Simulation summary

Task: estimate the DD-RSH-CAM result for an erbium dopant on a tungsten site in 2H-tungsten diselenide (space group P6_3/mmc, hexagonal) (remark: a charge may not be stable; this method missed its lab check).
Answer: minimum stable charge state -3 e

Q: What does transition-state theory on rev-vdW-DF2//r2SCAN+rVV10 give for the ligand transfer F* + SiCl4 → Cl* + SiFCl3, which hands Cl to a top Y atom (originally bonded to 8 F) on YF3(010) (1.66 nm² cell) (remark: r2SCAN+rVV10 missed its lab check on barriers)?
A: The log10(rate/s⁻¹) per free site, from the gas at 1 Torr and 150 °C is -4.7, the log10(rate/s⁻¹) per free site, from the gas at 1 Torr and 250 °C is -3.6, the log10(rate/s⁻¹) per free site, from the gas at 1 Torr and 350 °C is -2.8, the log10 of the first-order rate constant in s⁻¹ for reaction of the adsorbed reactant at 150 °C is 2.4, the log10 of the first-order rate constant in s⁻¹ for reaction of the adsorbed reactant at 250 °C is 4.3 and the log10 of the first-order rate constant in s⁻¹ for reaction of the adsorbed reactant at 350 °C is 5.5.

Task: estimate the rev-vdW-DF2 result for CH3C(O)CHC(CH2)O adsorbed on the Ru (0001) facet.
Answer: minimum bond length from adsorbed-species carbon to surface ruthenium 2.18 angstrom, minimum bond length from adsorbed-species oxygen to surface ruthenium 2.06 angstrom, r_max(C–C), adsorbate-internal bonds 1.50 angstrom and max. C-O bond length (adsorbate) 1.33 angstrom

Q: What does DFT-r2SCAN give for S solute atom at the Σ3 (112) symmetric tilt grain boundary about [1-10] in fcc Rh (one solute atom per 0.71 nm²) (remark: not checked against measurements)?
A: The solute energy at the most stable free-surface site on either side of the fracture, relative to substitutional solution in bulk Rh (negative = segregates) is -3.72 eV.

Task: estimate the PBE0-D3(BJ)//ωB97X-D3(BJ) result for the gas-phase electron-impact dissociative ionization IrO2Cl + e⁻ → Cl⁺ + IrO2 + 2e⁻ (remark: not checked against measurements).
Answer: thermodynamic threshold energy at 0 K 16.46 eV

Q: What does optB88-vdW//rev-vdW-DF2 give for the reaction CuCl* + H* → Cu* + HCl* on Al-terminated θ-CuAl2(001) (remark: this method puts whole depositions too far uphill; the surface itself rearranges)?
A: The ΔE of reaction with adsorbates at infinite separation is 1.56 eV.

Task: estimate the r2SCAN + Landauer transport result for the Σ19 (331)[1-10] symmetric tilt grain boundary in CsCl-type RuAl (remark: this method missed its lab check on pure metals' clean boundaries).
Answer: specific resistance 1.06 fΩ m², average reflection probability R 59.2 % and conductance per area from the Landauer formula 0.5601 ×10¹⁵ S/m²

Q: What does optB88-vdW//rev-vdW-DF2 give for O-covered Ir(111) surface (atomic O adlayer) (1.03 nm² cell)?
A: The integral formation energy per adsorbate at 1.0 nm⁻², referred to gaseous O2 is -1.99 eV, the integral formation energy per adsorbate at 3.9 nm⁻², referred to gaseous O2 is -1.91 eV, the integral formation energy per adsorbate at 5.8 nm⁻², referred to gaseous O2 is -1.83 eV, the integral formation energy per adsorbate at 7.8 nm⁻², referred to gaseous O2 is -1.77 eV, the integral formation energy per adsorbate at 9.7 nm⁻², referred to gaseous O2 is -1.61 eV and the integral formation energy per adsorbate at 11.6 nm⁻², referred to gaseous O2 is -1.46 eV.

Q: What does DFT-PBEsol give for diffusion of the Zr_Au-V_Au complex in face-centered cubic gold (path: the lowest for long-range travel) (remark: this method missed its lab check)?
A: The E_m(ΔV/V_0 = -1.5%, hydrostatic strain) is 1.402 eV, the E_m(ΔV/V_0 = +1.5%, hydrostatic strain) is 1.333 eV, the migration energy at -2% biaxial strain in the (111) plane for the most favorable orientation is 1.409 eV, the migration energy at +2% biaxial strain in the (111) plane for the most favorable orientation is 1.303 eV, the migration energy at -1% strain under uniaxial stress along [100], most favorable orientation is 1.340 eV and the migration energy at +1% strain under uniaxial stress along [100], most favorable orientation is 1.304 eV.

Q: What does DFT-HSE06 give for a bismuth dopant on a tungsten site in 2H-tungsten disulphide (space group P6_3/mmc, hexagonal) (remark: not converged with the cell's size; a charge may not be stable; a lower state may be missing; this method missed its lab check on levels)?
A: The ZPL (h⁺ capture at q = -2) is 1.30 eV, the relaxation energy E_rel (hole capture, initial charge -2) is 0.07 eV, the E_em (radiative h⁺ capture, initial charge -2) is 1.24 eV and the free-to-bound emission linewidth at room temperature (hole capture in charge state -2) is 0.14 eV.

Task: estimate the HSE06 on r2SCAN+rVV10 geometries result for HfO2 (polar orthorhombic, Pca2_1) co-doped with Al on 3.12% and Sc on 3.12% of cation sites, with charge-compensating vacancies on 1.56% of the O sublattice (stress-free, one quasi-random Hf30AlScO63 cell, lowest unconstrained path found for polarization reversal in 32 formula units).
Answer: computed band gap (at the transition state) 5.2 eV

Q: What does r2SCAN+rVV10 give for a freestanding (011)-oriented monoclinic HfO2 (P21/c) thin film with a thickness of 8 cation layers (in-plane lattice relaxed, with areas as cut, bare) (remark: not checked against measurements)?
A: The effective co-ordination number of cation layer 1, counting inwards from each face and averaging the two is 5.3, the effective co-ordination number of cation layer 2, counting inwards from each face and averaging the two is 6.4, the effective co-ordination number of cation layer 3, counting inwards from each face and averaging the two is 6.8 and the effective co-ordination number of cation layer 4, counting inwards from each face and averaging the two is 6.8.

Q: What does dielectric-dependent range-separated hybrid r2SCAN give for Bi on Se's site in free-standing monolayer 1T-PtSe2 (remark: such values missed their lab check)?
A: The ε(+/0) − E_v is 0.51 eV, the E_c − ε(+/0) is 1.96 eV, the absolute (+1/0) transition level (vacuum level = 0) is -5.93 eV, the ε(0/-) − E_v is 1.25 eV, the E_c − ε(0/-) is 1.22 eV and the absolute (0/-1) transition level (vacuum level = 0) is -5.19 eV.

Q: What does r2SCAN-D4//ωB97M-V give for the gas-phase reaction BH3 → BH + H2 (remark: not checked against measurements; the saddle lies below the separated products)?
A: The ΔH^‡(298 K), single step is 356.8 kJ mol⁻¹.

Task: estimate the r2SCAN+rVV10 result for the reaction AcOH → OAc* + H* (by O-H scission; AcOH = acetic acid) on amorphous TiO2 with 4.1 OH per nm² (1.46 nm² cell) (remark: not checked against measurements; one patch of a glass that a learned potential made).
Answer: ΔE_rxn (separated reactants → adsorbed products) -1.32 eV

Q: What does DFT-HSE06 give for V_O–H complex near the a-Al2O3/a-InGaZn4O7 interface (2.2 Å into the amorphous InGaZn4O7 from interface 1) (remark: one site in one model; the passivant doesn't stay bonded at the defect; not checked against measurements)?
A: The E_b(H) referenced to H interstitial 6.9 Å inside a-InGaZn4O7, bound > 0, E_F = E_C of a-InGaZn4O7 is -0.40 eV.

Q: What does DD-RSH-CAM give for a zinc dopant on a carbon site in 3C-silicon carbide (space group F-43m, cubic)?
A: The spectral width of the emission at room temperature (e⁻ capture, initial q = +2) is 0.45 eV.

Q: What does DFT-r2SCAN give for a Zn atom (bonded to 4 O; 3.80 Å from the defect) at interstitial H (charge +1; as a hydroxyl; nearest metals Zn at 2.2 Å, Ga at 2.3 Å, In at 2.4 Å, In at 2.6 Å and Zn at 2.7 Å) in non-crystalline InGaZnO4 (remark: not checked against measurements; a learned potential made the glass; without the cell's charged background, about 0.2 eV higher per unit of positive charge; with the core hole its sign may differ)?
A: The Zn 1s BE shift (initial state only) vs. mean Zn BE of the defect-free film is 0.14 eV and the initial-state chemical shift of the Zn 1s XPS binding energy from the same atom's defect-free value is 0.06 eV.

Q: What does r2SCAN+rVV10//rev-vdW-DF2 give for the reaction Ta(N(CH3)2)4(NH2)* → Ta(N(CH3)2)4(NH)* + H* on N-terminated ε-TaN(10-11) (remark: this method puts whole depositions too far uphill)?
A: The ΔE of reaction with adsorbates at infinite separation is -1.60 eV.

Task: estimate the HSE06-D3//r2SCAN+rVV10 result for Ti(OMe)4 adsorbed on Si(111), with one H on each top Si atom (coverage 0.87 per nm², intact) (remark: not checked against measurements; counts from the monomer, though the vapour can be largely dimers).
Answer: E_ads (negative for stable adsorption) -0.60 eV

Q: What does r2SCAN+rVV10 give for a 5-atom In cluster on α-cristobalite SiO2(101) with 4.9 single silanols per nm² (lowest flat-lying form) (remark: the flat form isn't level)?
A: The shortest In-In bond length in the cluster is 2.83 angstrom, the nearest-neighbor distance to a surface O atom is 2.61 angstrom, the Bader net charge on the supported cluster (positive = electron-deficient) is 0.29 e, the Σm_Hirshfeld over the cluster atoms (spin only) is 0.9 Bohr magnetons and the cluster/support interaction energy with the isolated cluster kept at its adsorbed geometry (positive for attraction) is 1.41 eV.

Task: estimate the DFT-r2SCAN result for a gadolinium dopant on a zirconium site in zircon (ZrSiO4).
Answer: number of unpaired non-4f electrons (q = 0) 1 and number of unpaired non-4f electrons (q = -1) 0.0

Q: What does PBE0-D3(BJ)//ωB97X-D3(BJ) give for the gas-phase dissociative electron attachment e⁻ + IrO4 → IrO3 + O⁻ (remark: not checked against measurements; the double hybrid and the other functionals disagree)?
A: The thermodynamic threshold energy at 0 K is 0.97 eV.

Q: What does ωB97X-D3(BJ) give for the product complex of the gas-phase protolysis IrF6 + HN(CH3)2 → Ir(N(CH3)2)F5 + HF (quartet)?
A: The d(Ir–F) for the bond broken by the reaction is 3.61 angstrom, the MBO of the Ir–F bond that breaks in the reaction is 0.03, the d(H–N) for the bond broken by the reaction is 2.76 angstrom, the MBO of the H–N bond that breaks in the reaction is 0.00, the Ir-N bond distance (bond that forms during the reaction) is 2.01 angstrom and the MBO(Ir–N) for the bond formed during the reaction is 0.73.

Q: What does ωB97M-V//ωB97X-D3(BJ) give for the gas-phase dissociation CH2ClCH2Cl⁻ (in loosely held pieces) → CH2ClCHCl + H⁻ (parent molecule: 1,2-dichloroethane) (remark: not checked against measurements)?
A: The dissociation energy D_0 is 3.86 eV.

Q: What does optB88-vdW on rev-vdW-DF2 geometries give for an ordered monolayer of the thiol C8H18S (R-SH → RS* + ½ H2, R = octyl) on bare TiN(100) (3.2 molecules per nm², 2 per cell) (remark: not checked against measurements)?
A: The grafting energy per molecule from the vapour onto the ungrafted surface (favourable when negative) is -2.04 eV.

Q: What does r2SCAN-D4//ωB97X-D3(BJ) give for gaseous FeCp(CO) (name: carbonyl(cyclopentadienyl)iron) (remark: a ground state's spin is unsure)?
A: The adiabatic ionisation energy is 7.41 eV.

Task: estimate the LDA + Kubo-Greenwood on PBEsol geometries result for non-crystalline Ti20Si80 (melt-quenched, atoms at rest) (remark: the same calculation in r2SCAN missed its lab check on glasses; such Si-rich glasses come out far too low; a learned potential made the glass).
Answer: residual electrical resistivity ρ_res 139 μΩ-cm

Q: What does PBE0-D3(BJ)/SMD//B3LYP-D4 give for Si–O bond cleavage in Si(OH)2F-OSi(OH)3 (SiO2 cluster model) by OH⁻ and N(CH3)4⁺ in aqueous solution (3 further explicit waters, etchant at 1 mol/L, its parts already together, associative path) (remark: this method missed its lab check; the change with temperature is unreliable)?
A: The per-bond log10 TST rate (rate in s⁻¹) for 1 M preassociated etchant at T = 80 °C is 5.5.

Q: What does DFT-r2SCAN give for an O atom (bonded to 1 Ga and 2 Zn; 2.89 Å from the defect) at interstitial H (charge +1; as a hydroxyl; nearest metals Ga at 2.5 Å, Zn at 2.5 Å, Zn at 2.6 Å, Zn at 2.7 Å and In at 2.8 Å) in amorphous In-Ga-Zn-O (In:Ga:Zn = 1:1:4) (remark: such values missed their lab check; a learned potential made the glass)?
A: The ¹⁷O QCC (C_Q) is 3.99 MHz and the EFG asymmetry parameter η is 0.81.

Q: What does r2SCAN+rVV10 give for monoclinic (P21/c) ZrO2 (clamped to the polar phase's (101) plane at -3% biaxial strain, in its own lowest orientation) (remark: the monoclinic phase is strongly distorted)?
A: The ECN(Zr) is 6.3, the mean bond distance of Zr to its bonded neighbours is 2.122 angstrom, the ECN(O) is 3.2 and the mean bond distance of O to its bonded neighbours is 2.126 angstrom.

Task: estimate the DFT-HSE06 result for B on Ge's site next to a vacancy of Si in zinc-blende SiGe (space group F-43m) (an ordered alloy, charge 0, spin 1/2, about Cs symmetry, nucleus: Ge with 3 Si at 2.41 to 2.48 Å, 3.69 Å from the atom with the most spin, mean of 2 alike).
Answer: spin density integrated over the atom's Voronoi cell 0.046 electrons, s-projected spin magnetization within the atom's PAW sphere 0.009 electrons, N_p↑ − N_p↓ in the atom's PAW sphere 0.016 electrons and d-projected spin magnetization within the atom's PAW sphere 0.002 electrons